First-principles data

compound & symmetry & system & method & calculated smallest direct gap [eV] \\
\hline
ScKO$_{2}$ & P6$_{3}$/mmc, hexagonal & fixed KLuO$_{2}$ cell & LDA & 3.770 \\
KFrI$_{2}$ & R$\bar{3}$m, rhombohedral & (0001) biaxial strain, ε = -1.5% & HSE06 & 4.586 \\
CdPbNa$_{2}$Cl$_{6}$ & R3, rhombohedral & under uniaxial strain of +0.5% in the [1$\bar{1}$00] direction & HSE06 & 4.810 \\
C$_{2}$F$_{4}$ & P2$_{1}$/c, monoclinic & under an applied pressure of 1 GPa & rVV10 & 4.766 \\